Calculated properties

Compound	Case	Method	ECN(N)	Mean bond length around N [Å]
cubic rocksalt (B1) AlN with lithium and phosphorus substituting 8.33% and 8.33% of the cations, respectively	stress-free, one quasi-random Al40Li4P4N48 cell	r2SCAN+rVV10	5.7	1.994
GaN with dual cation substitution by Ca (12.5%) and Sn (12.5%) in the layered-hexagonal (h-BN-type) phase, layers held planar	stress-free, one quasi-random Ga36Ca6Sn6N48 cell	r2SCAN+rVV10	3.6	2.005
h-BN-like Al0.75Sc0.25N with 6.25% Si and 2.08% compensating vacancies on the cation sublattice, constrained to be planar	clamped to the wurtzite phase's (0001) plane at +3% biaxial strain, one quasi-random Al32Sc12Si3N48 cell	r2SCAN+rVV10	4.0	1.936
cubic rocksalt (B1) GaN with magnesium and tungsten substituting 37.5% and 12.5% of the cations, respectively	stress-free, one quasi-random Ga24Mg18W6N48 cell	r2SCAN+rVV10	5.4	2.111
GaN with dual cation substitution by Li (16.7%) and Nb (16.7%) in the layered-hexagonal (h-BN-type) phase, layers held planar	stress-free, one quasi-random Ga32Li8Nb8N48 cell	r2SCAN+rVV10	3.9	1.980